formula, system, theory, energy relative to the unstrained cell [meV/atom], shear stress [GPa]
full-Heusler Co₂MnSi, shear strain of +4.5% between the [110] and [001] directions, PET-OMat-S (machine-learned potential), 10.25, 6.520